crystal, case, functional, remark, "Fermi level, counted upwards from the conduction band minimum, at which the ion takes two electrons and parts into a neutral O vacancy and a distant ion (charge +1) [eV]"
single Cl-for-O substitution in a low-density model of amorphous InGaZnO4 at 5.53 g/cm³, "on a host O site, original nearest neighbours Ga (1.81 Å), Ga (1.90 Å) and In (2.14 Å)", HISS, a learned potential made the glass; not checked against measurements; one site in one model, -0.06